Calculated properties

A neutral Ca atom on Ga's site in H-covered (0001) surface of GaN (0.75 ML H coverage, 1.05 nm² surface cell) was studied in r2SCAN+rVV10 (remark: includes a rearrangement of the surface; the polar slab has an unscreened field), where its mean length of the Ca atom's bonds to the host (in the top atomic layer (a covered site)) equals 2.29 Å, its mean length of the Ca atom's bonds to the host (in the top atomic layer (a threefold site)) equals 2.36 Å, its mean length of the Ca atom's bonds to the host (in the third atomic layer) equals 2.25 Å and its mean length of the Ca atom's bonds to the host (in the fifth atomic layer) equals 2.25 Å.